Simulation summary

When one impact of a neutral 50 eV Ar atom on Si(111), with one H on each top Si atom, after 7.8 exchanges per nm² of H for F (incident along the normal, aimed at a point 0.1 Å from the highest Si atom, on a line that passes 0.10 Å from F 1.6 Å above the top and 0.10 Å from Si at the top, slab at 0 K, depths below the host's highest atom, negative above it) is calculated with r2SCAN molecular dynamics (remark: one trajectory, not a mean), the potential energy gained by the system at time 283 fs is 16.11 eV and the potential energy gained by the system at time 492.8 fs is 10.65 eV.